Simulation summary

## rhombohedral LaScO3 (lanthanum scandate) in R3c, no. 161
r2SCAN results
magnetic moment: 0.00 μ_B/atom

## rhombohedral KPd2Ag in R-3m, no. 166
r2SCAN results
magnetic moment: 0.00 μ_B/atom

## K2TaSbO6 in Fm-3m
r2SCAN results
magnetic moment: 0.00 μ_B/atom

## Y2Sc2Ru3H2 in I4/mmm
r2SCAN results
magnetic moment: 0.00 μ_B/atom

## rhombohedral Bi2(SO4)3 (bismuth sulfate) in R-3, no. 148
r2SCAN results
magnetic moment: 0.00 μ_B/atom

## tetragonal LaRh2Ga2 in P4/nmm, no. 129
r2SCAN results
magnetic moment: 0.00 μ_B/atom

## trigonal AgGeIO6 in P312, no. 149
r2SCAN+rVV10 results
magnetic moment: 0.00 μ_B/atom

## tetragonal CaBeSi in P4/nmm, no. 129
r2SCAN+rVV10 results
magnetic moment: 0.00 μ_B/atom

## cubic LiPt in Pm-3m, no. 221
PBE results
magnetic moment: 0.00 μ_B/atom

## tetragonal Ti5Sn3H8 in P4/mmm, no. 123
r2SCAN results
magnetic moment: 0.00 μ_B/atom

## hexagonal Ca(OH)Cl (calcium hydroxychloride) in P63mc, no. 186
r2SCAN+rVV10 results
magnetic moment: 0.00 μ_B/atom

## Cs2Zn8O9 in R-3m
r2SCAN+rVV10 results
magnetic moment: 0.00 μ_B/atom

## half-Heusler MgNiBi
r2SCAN results
magnetic moment: 0.00 μ_B/atom

## monoclinic CaGa2O4 (calcium gallate) in P21/m, no. 11
r2SCAN results
magnetic moment: 0.00 μ_B/atom

## hexagonal LaRh in P63/mmc, no. 194
r2SCAN results
magnetic moment: 0.00 μ_B/atom

## cubic Li2PdGa in F-43m, no. 216
r2SCAN+rVV10 results
magnetic moment: 0.00 μ_B/atom

## hexagonal BaMgCu4 in P6/mmm, no. 191
PBE results
magnetic moment: 0.00 μ_B/atom

## K4MgCl6 in R-3c
r2SCAN+rVV10 results
magnetic moment: 0.00 μ_B/atom

## tetragonal Sr3In2O5Br2 in I4/mmm, no. 139
r2SCAN+rVV10 results
magnetic moment: 0.00 μ_B/atom

## rhombohedral CoO2H (cobalt oxyhydroxide) in R-3m, no. 166
r2SCAN+rVV10 results
magnetic moment: 0.00 μ_B/atom

## orthorhombic Hf2ON2 in Ibca, no. 73
r2SCAN results
magnetic moment: 0.00 μ_B/atom

## cubic Pd3In3Ga4 in Im-3m, no. 229
r2SCAN+rVV10 results
magnetic moment: 0.00 μ_B/atom

## tetragonal CsNbRh5As2 in P4/mmm, no. 123
PBE results
magnetic moment: 0.00 μ_B/atom

## triclinic Zn2GaSe3Br in P1, no. 1
r2SCAN+rVV10 results
magnetic moment: 0.00 μ_B/atom